* LiTl11Pa4F32 [Cm], (11-2) surface: DFT (r2SCAN) (remark: perhaps lowered by a distortion) surface formation energy 0.2 J/m^2
* Ag16PbMg8Ge7Se32 [#81], (110) facet: DFT (r2SCAN) (remark: may be polar) surface formation energy 0.4 J/m^2
* Cs2PdBi2 [#64], (111) facet: r2SCAN+rVV10 surface formation energy 0.4 J/m^2
* Ca9Ge2S8 [P2], (102) surface: DFT (r2SCAN) surface formation energy 0.4 J/m^2
* ScNi3 [#63], (001) facet: DFT (r2SCAN) surface formation energy 2.1 J/m^2
* Ru2Ir3B3 [P-6m2], (10-10) surface: DFT (r2SCAN) surface formation energy 2.5 J/m^2
* niobium(III) oxide [#167], (11-20) facet: DFT (r2SCAN) surface formation energy 0.7 J/m^2
* trirutile Al2TeO6, (100) facet: DFT (r2SCAN) surface formation energy 1.7 J/m^2